DFT results

r2SCAN meta-GGA predicts that an O atom (bonded to 1 Ga and 2 Zn; 3.96 Å from the defect) at an O vacancy holding one H (charge +1; as H on metal; the missing O was bonded to 2 In and 2 Zn; nearest metals In at 2.0 Å, Zn at 2.2 Å, Zn at 2.2 Å, In at 2.6 Å and Zn at 3.2 Å) in amorphous-phase InGaZnO₄ (remark: such values missed their lab check; a learned potential made the glass) has a ¹⁷O C_Q of 3.16 MHz and an EFG asymmetry parameter η of 0.40. CCSD(T)//ωB97X-D3(BJ) predicts that the gas-phase dissociation LaCl2(SMe) → LaCl(SMe) + Cl (remark: not checked against measurements) has a ΔE_diss(0 K) of 5.32 eV. r²SCAN on r²SCAN+rVV10 geometries gives the reaction Si-O + HCl → Si-Cl + H-O of one molecule with one Si-O bond in porous low-k organosilicate glass (SiCOH) with two methyl groups per three Si atoms (simulated as Si₂₇C₁₈O₄₅H₅₄) (at one 1.63 Å bond in a bridge with Si–O–Si angle 151°, chosen for an energetically low product, nearest neighbours 3 O and 1 C for the attacked Si and 2 Si for the leaving O) (remark: barely checked against measurements; the glass is a bond-switching model; probably about 0.2 eV too low, to judge by coupled cluster on molecules) an energy of the transition state with respect to the separated reactants (free molecule and glass) of 1.13 eV and a barrier height from the molecule's lowest-energy configuration adjacent to the bond of 1.33 eV. r²SCAN + harmonic transition-state theory gives Bᵢ migration in cubic W (No. 229) (B₂H₆/H₂ atmosphere at 1 bar per gas, treated as a dilute solid solution with no compound precipitation) (remark: this method missed its lab check on diffusivities) a log₁₀ of the permeability Φ (atoms m⁻¹ s⁻¹) at 100 °C of -24.8, a log₁₀ of the permeability Φ (atoms m⁻¹ s⁻¹) at 400 °C of -1.4 and a log₁₀ of the permeability Φ (atoms m⁻¹ s⁻¹) at 800 °C of 9.5. TASK predicts that interstitial H near the interface of amorphous Al2O3 on amorphous InGaZnO4 (2.2 Å into the amorphous InGaZnO4 from interface 2, bonded to 1 O at charge +1, bonded to 1 In at charge -1) (remark: one site in one model; shallow levels aren't counted) has a charge state stable throughout the band gap of amorphous InGaZnO₄ of 1 e. r2SCAN meta-GGA predicts that an O atom (bonded to 1 In and 3 Zn; 2.61 Å from the defect) at an O vacancy (charge +2; the missing O was bonded to 2 In and 1 Zn; nearest metals Zn at 2.1 Å, In at 2.4 Å, In at 2.4 Å, Zn at 3.0 Å and In at 3.3 Å) in amorphous multicomponent oxide with In, Ga and Zn cations in a mole ratio of 5:1:6 (remark: such values missed their lab check; a learned potential made the glass; includes a lasting rearrangement of the glass) has a ¹⁷O C_Q of 4.71 MHz and an EFG asymmetry parameter η of 0.51. transition-state theory on ωB97M-V//r²SCAN+rVV10 with a CCSD(T) cluster correction gives the etch step (*Si)SiF3 → *SiF + SiF2(g) (SiF2 leaving) on (111) surface of silicon with one H atop every top-layer Si atom (1.15 nm^2 surface supercell) (remark: r2SCAN+rVV10 missed its lab check on barriers; the products lie above the transition state) a log10 of the rate constant for crossing the barrier (in s⁻¹) at 25 °C of -26.4, a log10 of the rate constant for crossing the barrier (in s⁻¹) at 250 °C of -9.4 and a log10 of the rate constant for crossing the barrier (in s⁻¹) at 600 °C of -0.3. LAK on r²SCAN geometries gives an O atom (of a hydroxyl; neighbours In at 2.13 Å (which has 6 O), In at 2.15 Å (4 O), In at 2.31 Å (5 O); H at 0.992 Å; 0.99 Å from the defect) at interstitial H (charge -1; as a hydroxyl; nearest metals Ga at 2.4 Å, In at 2.4 Å, In at 2.7 Å, Ga at 2.9 Å and In at 2.9 Å) in amorphous multicomponent oxide with In, Ga and Zn cations in a mole ratio of 5:1:3 (remark: such values missed their lab check; a learned potential made the glass; the structure isn't a minimum in HSE06; metals trap two of the electrons, and in HSE06 such forms are almost never as stable as charge +1; includes a lasting rearrangement of the glass) a ¹⁷O C_Q of -4.73 MHz and an EFG asymmetry parameter η of 0.60. a mean-field microkinetic model on rev-vdW-DF2 (worse than guessing on published processes) gives ABC-type thermal ALD of CoAl (A = CoCp(CO)2, B = AlCl₃, C = H₂) on CoAl(110) with Al/Co termination (doses: 10 Pa for 2 s then 100 Pa for 10 s then 100 Pa for 10 s, with 5 s purges) (remark: this model missed its lab check; the model has no sink for the precursor's carbon, so any that stays limits growth; no growth of CoAl, with solid C favoured; that may be false, as this functional puts deposition too far uphill) a net growth per cycle of aluminum at a deposition temperature of 200 °C of 0.00 atoms/nm² and a net growth per cycle of cobalt at a deposition temperature of 200 °C of 0.00 atoms/nm². r²SCAN-D4//PBE0-D3(BJ) gives the gas-phase reaction [Hf(nPr)4]2 → 2 Hf(nPr)4 (remark: not checked against measurements) a heat of dissociation at 298 K of 45.0 kJ/mol. RPBE predicts that diffusion of the Sc self-interstitial along the coincidence interface of Al3Sc(111) with Ta-terminated WC-type TaN(0001) (matched at 1:4 surface cells, rotated by 0°, TaN strained by -1.6% and -1.6%) (remark: the same calculation in r2SCAN missed its lab check; an idealized interface; the defect's lowest form includes an antisite, and might come apart; a path might leave an antisite behind; may depend on the cell's width) has an E_m along [10-1] of 1.17 eV, an E_m along [-12-1] of 1.17 eV, a minimum migration barrier over directions, relative to the bulk value of 0.38 eV and a migration barrier in the easiest direction minus the bulk's, plus the segregation energy of -0.14 eV. PBE0-D3(BJ) gives the gas-phase reaction Al(CH3CH(CH2)CH3)F2 → Al(CH3)F2 + CH3CHCH2 an absolute value of the TS imaginary frequency of 474 cm^-1, a d(C–C) at the saddle point for the bond being cleaved of 2.18 Å, a d_TS(Al-C), breaking bond of 1.999 Å and a d(Al–C) at the transition state for the incipient bond of 2.064 Å. a mean-field microkinetic model on r²SCAN+rVV10//rev-vdW-DF2 (worse than guessing on published processes) gives thermal ALD of RuAl on Al-terminated RuAl(100) from RuCp2, then AlH(CH3)2 (doses: 10 Pa for 2 s then 100 Pa for 10 s, with 5 s purges) (remark: this model missed its lab check; the model has no sink for the precursor's carbon, so any that stays limits growth; the cycles deposit an excess of the co-reactant's metal, with solid C favoured; the co-reactant alone keeps depositing its own metal) a net growth per cycle of aluminum at a deposition temperature of 400 °C of 140 atoms/nm² and a net growth per cycle of ruthenium at a deposition temperature of 400 °C of 0.069 atoms/nm². r2SCAN meta-GGA predicts that one Cl atom captured by the Ni monovacancy in orthorhombic Ni1 Si1 (No. 62) (Cl coordinated by 5 Ni and 1 Si, one Si displaced from its lattice site onto the Ni sublattice) has a Cl LVM energy (lowest of 3 modes, fixed host) of 23 meV, an energy quantum of the second-highest of the three localised chlorine vibrations with the host held fixed of 29 meV and a highest of the three localised-mode energies of chlorine (frozen host) of 32 meV. DD-r²SCAN gives an Ag substitutional on Si (AgSi) in zinc-blende SiGe (ordered alloy, lowest-energy configuration for each charge state) (remark: the spin is unsure; not checked against measurements) a relaxation volume in charge state 0 of 7.1 Å^3, a strain derivative of the formation energy in charge state 0 under tensile biaxial strain in the (001) plane of -50 meV/% and a strain derivative of the defect formation energy under uniaxial tension along [110], charge state 0 of -24 meV/%. RPBE//r²SCAN+rVV10 gives the reaction Cu* + I* → Cu vacancy + CuI(g) at a top Cu atom (originally bonded to 3 I) on CuI(110) (1.52 nm^2 surface supercell) (remark: not checked against measurements; includes a rearrangement of the surface; the vacancy's form may be peculiar to r2SCAN+rVV10) a ΔE_des of the etch product of 1.77 eV. ωB97M-V/SMD//B3LYP-D4 predicts that the third transition state in the aqueous cleavage of the Si-As bond of Si(OH)3-AsH2 (a cluster model of arsenic-doped silicon) by F⁻ (3 further explicit waters, etchant at 1 mol/L, associative path; at this point: H transfer) has a q_IAO(central Si) of 1.97 e and an IAO partial charge of the leaving arsenic atom of -0.44 e. LC-ωPBE-D3(BJ)/SMD//B3LYP-D4 predicts that the aqueous oxidation of the Ge-H bond of GeF3-H by peracetic acid (3 further explicit waters, etchant at 1 mol/L, multistep oxidation) (remark: this method missed its lab check; no saddle was found, so a constrained structure stands in for it; in ωB97M-V/SMD it lies below a neighboring minimum, so is no barrier from that side) has a ΔG_TS1 referenced to the separate reactants (Ge–O bond making and H transfer, T = 25 °C) of 34.9 kJ/mol. r2SCAN meta-GGA predicts that a Zn atom (bonded to 5 O; 2.68 Å from the defect) at interstitial H (charge -1; as a hydroxyl; nearest metals Zn at 2.5 Å, Zn at 2.6 Å, Zn at 2.7 Å, In at 2.8 Å and Zn at 3.0 Å) in amorphous indium zinc oxide with an atomic In:Zn ratio of 1:1 (remark: not checked against measurements; a learned potential made the glass; it may ionize in a larger cell; metals trap two of the electrons, and in HSE06 such forms are almost never as stable as charge +1; includes a lasting rearrangement of the glass; without the cell's charged background, about 0.2 eV higher per unit of positive charge; with the core hole its sign may differ) has a Zn 1s binding energy shift in the initial-state approximation, relative to the Zn mean in the pristine film of -0.02 eV and a Zn 1s binding energy shift in the initial-state approximation, relative to the same atom without the defect of -0.24 eV. transition-state theory on HSE06-D3(BJ)//r²SCAN+rVV10 gives the reaction SiH2* → SiH* + H* (decomposition of an adsorbed fragment; the group's H moves to a surface Si atom that is bonded to its site) bridging neighbouring atoms of two dimers in one row (Si and Si) on otherwise clean silicon (001) surface with 2×1 periodicity and a single carbon atom immediately below the reaction site (periodic surface cell, 2.36 nm²) (remark: r2SCAN+rVV10 missed its lab check on barriers; a state with two lone dangling bonds may have a lower, spin-polarized form) a log10 of the rate constant in s⁻¹ at 400 °C of 8.3, a log10 of the rate constant in s⁻¹ at 600 °C of 9.3, a log10 of the rate constant in s⁻¹ at 800 °C of 10.0 and a log10 of the rate constant in s⁻¹ at 1000 °C of 10.4. RPBE-D3//r²SCAN+rVV10 gives GeCl4 adsorbed on amorphous HfO2 with 6.7 OH per nm² (coverage 0.84 per nm², intact) (remark: not checked against measurements; one small patch, and a learned potential made the glass; at best metastable, as a reacted form is lower in r2SCAN+rVV10) an adsorption energy (negative if bound) of -0.79 eV. CCSD(T)//PBE0-D3(BJ) gives the gas-phase reaction TeI2 + H2O → TeI(OH) + HI (remark: not checked against measurements) a reaction enthalpy ΔH_r at T = 298 K of 96.5 kJ/mol. r2SCAN meta-GGA predicts that Co at the Σ5 (210)[001] symmetric tilt grain boundary in fcc Cu (substituting for Cu 2.6 Å from the boundary plane, one solute atom per 0.86 nm²) (remark: this method missed its lab check) has a segregation energy relative to a substitutional site in bulk Cu (negative = favorable segregation) of 0.01 eV. rev-vdW-DF2 gives Co(acac)2 adsorbed on Co/Si-terminated CoSi(100) precovered with 15.4 Si per nm² (1.56 nm² cell, acac: acetylacetonate) (remark: the surface itself rearranges; the layer is metastable) a total net Bader charge summed over the adsorbate atoms of -0.30 e, a ΔΦ_ads of -0.43 eV and an upper end of the adsorbate's harmonic vibrational spectrum of 3100 cm^-1. HSE06 hybrid DFT predicts that the Ga-P pair (GaSi–PSi) in α-quartz SiO₂ (No. 154) (charge -1, spin 1/2, about C1 symmetry, nucleus: Ga with 4 O at 1.79 to 1.83 Å, part of the defect, 3.14 Å from the atom with the most spin) (remark: this charge is never the stable one; the isotropic part lacks core polarization) has a smallest-magnitude principal value of the ⁶⁹Ga hyperfine tensor of -3.88 MHz, a gallium-69 hyperfine parameter along the principal axis of second-strongest coupling of -4.42 MHz and a principal value of A(⁶⁹Ga) with the greatest magnitude of -4.92 MHz. HSE06 hybrid DFT gives the In self-interstitial (Inᵢ) in zinc-blende InP (No. 216) (charge +2, spin 1/2, about Td symmetry, nucleus: P with 4 In at 2.55 Å, 10.55 Å from the atom with the most spin, mean of 12 alike) (remark: the isotropic part lacks core polarization) a ³¹P isotropic hyperfine interaction a_iso of 7.12 MHz and a b(³¹P) (A∥ = a + 2b) of 0.88 MHz. dielectric-dependent range-separated hybrid r²SCAN gives free-standing single layer of 1T-PtSe₂ with one adsorbed titanium atom (remark: a charge is only barely stable; such values missed their lab check) a (+1/+2) charge transition level above the VBM of 0.04 eV, a (+1/+2) charge transition level below the CBM of 2.43 eV and an absolute (+2/+1) transition level (vacuum level = 0) of -6.40 eV. r2SCAN meta-GGA gives Sc at the Σ9 (114)[1-10] symmetric tilt grain boundary in bcc Mo (most stable site, one solute atom per 0.84 nm²) a d_min(Sc-Mo) at the Sc solute of 2.81 Å, a net Bader charge of the Sc solute of 1.53 e and a Voronoi volume V_V of solute Sc of 20.3 Å^3. harmonic transition-state theory on RPBE//rev-vdW-DF2 predicts that C2* decomposition to 2 C* over ruthenium (0001) has a lg(k_fwd/s⁻¹) at 200 °C of 1.0, a lg(k_fwd/s⁻¹) at 300 °C of 3.1, a lg(k_fwd/s⁻¹) at 400 °C of 4.6 and a base-10 logarithm of the per-site reverse rate constant in s⁻¹ at 300 °C and unit coverages of -2.8. PBEsol on r²SCAN+rVV10 geometries predicts that anatase TiO2 with 2 V for Ti and 2 N for O in 8 formula units (lowest arrangement found, stress-free, space group P21, the ideal anatase cell's axes a ≤ b) (remark: not checked against measurements) has a mean Z*_aa(O) of -3.06 e, a bb component of the Born effective charge tensor averaged over O sites of -3.06 e, a mean Z*_cc(O) of -2.95 e, a mean Z*_aa(N) of -2.77 e, a bb component of the Born effective charge tensor averaged over N sites of -2.77 e and a mean Z*_cc(N) of -1.96 e. a collision-limit estimate on r²SCAN-D4//PBE0-D3(BJ) predicts that the gas-phase reaction TaF5(NMe3) → TaF5 + NMe3 (remark: not checked against measurements) has a log₁₀ of the upper-bound high-pressure-limit rate coefficient in s⁻¹ at 200 °C of 3.6, a log₁₀ of the upper-bound high-pressure-limit rate coefficient in s⁻¹ at 300 °C of 6.0 and a log₁₀ of the upper-bound high-pressure-limit rate coefficient in s⁻¹ at 400 °C of 7.8. PBE0-D3(BJ)//ωB97X-D3(BJ) gives the gas-phase dissociative electron attachment e⁻ + InMeBr2 → InBr2 + CH3⁻ (remark: not checked against measurements) a reaction threshold energy from thermochemistry at 0 K of 2.57 eV.